## γ-TiCu (P4/nmm)
PBE results
G-modulus: 62 GPa
E: 161 GPa
lab value: TiCu (amorphous): Young's modulus 96.7 GPa (293 K)

## CsClF2 (R-3m)
r2SCAN+rVV10 results
G-modulus: 14 GPa
E: 35 GPa

## MgCN2 (I-42d)
PBE results
G-modulus: 139 GPa
E: 349 GPa

## Ba5O(O2)3(OH)2 (P1)
r2SCAN results
G-modulus: 32 GPa
E: 83 GPa

## Sc2C (R-3m)
r2SCAN results
G-modulus: 50 GPa
E: 126 GPa

## Na2TaWO6 (I4/mmm)
r2SCAN results
G-modulus: 116 GPa
E: 296 GPa

## ordered TlAgTe0.5S0.5 (Pm)
r2SCAN+rVV10 results
G-modulus: 8 GPa
E: 22 GPa

## NaBaGa2Sn2 (P6_3/mmc), treated as non-magnetic
r2SCAN results
G-modulus: 20 GPa
E: 49 GPa